Simulation summary

Formula; Case; Theory; Remark; Result
amorphous SiO2 with 4.1 OH per nm²; reaction pyrrole → NC4H4* + H* (by N-H scission, opening one of the surface's Si-O bonds), 1.45 nm² cell; r2SCAN+rVV10; "this method missed its lab check on barriers; one patch of a glass that a learned potential made; the slab has a lower form"; apparent barrier (transition state vs. separated reactants) 1.30 eV
pristine Ru(0001); "reaction [C7H5O]* + Ru(EtCp)2 → EtCp* + [C7H5O]Ru(EtCp)* (Ru(EtCp)2 = bis(ethylcyclopentadienyl)ruthenium) at a full inhibitor layer of benzaldehyde (bound by benzaldehyde → C7H5O* + ½ H2; 2.5 per nm²), less one molecule per cell,, slab cell with a surface area of 1.57 nm²"; optB88-vdW//r2SCAN+rVV10; not checked against measurements; "apparent barrier (transition state vs. separated reactants) 1.73 eV; ETS − EIS, with the adsorbed state as initial state (IS) 3.07 eV; adsorbed-product state energy with respect to the isolated reactants 0.90 eV"